Computed values

Calculations on C7H7CaNO6 in C2/c with HSE06 yield a calculated energy band gap of 5.03 eV.
Calculations on monoclinic LiLaEuS3 in C2/m with HSE06 yield a calculated energy band gap of 0.89 eV.
Calculations on triclinic C12H14FeN4O6 in P-1 with r2SCAN+rVV10 yield a calculated energy band gap of 0.68 eV.
With HSE06, we obtain for Zr2NiPtSn2 in Pm a calculated energy band gap of 0.62 eV.
Calculations on MgNiBi in P4/nmm with r2SCAN yield a calculated energy band gap of 0.00 eV.
Calculations on monoclinic Rb4SnSiS6 in Cm with HSE06 yield a calculated energy band gap of 3.46 eV.
With r2SCAN, we obtain for tetragonal K3ZnH5 in I4/mcm a calculated energy band gap of 4.17 eV.
With HSE06, we obtain for orthorhombic FrFe2Te3 in Cmcm a calculated energy band gap of 1.48 eV.
With r2SCAN, we obtain for cubic TaMnFeGe in F-43m a calculated energy band gap of 0.59 eV.
With HSE06, we obtain for orthorhombic Cd(VO)2(PO4)2 in Fdd2 a calculated energy band gap of 3.21 eV.
With r2SCAN, we obtain for monoclinic Ba2Sb2O5 in P21/c a calculated energy band gap of 2.16 eV.
With r2SCAN, we obtain for monoclinic La2Pd2Al in C2/c a calculated energy band gap of 0.00 eV.
With HSE06, we obtain for monoclinic NaLi2Sb3S6 in C2/m a calculated energy band gap of 1.46 eV.
Calculations on monoclinic C9H6CrO3 in P21/m with HSE06 yield a calculated energy band gap of 4.17 eV.
With HSE06, we obtain for triclinic CuV2O6 in P-1 a calculated energy band gap of 3.32 eV.
With r2SCAN+rVV10, we obtain for triclinic Li2AgOsCl8 in P-1 a calculated energy band gap of 0.29 eV.